{"compound": "F_O defect in amorphous InGaZnO₄ with a low mass density of 4.75 g cm⁻³", "method": "HSE06", "remark": "a learned potential made the glass; not checked against measurements", "standard deviation σ of the site-resolved reaction energies for filling oxygen vacancies of charge 0 from ½F₂ to give defects of charge +1 with the Fermi level at the bottom of the conduction band [eV]": 0.41}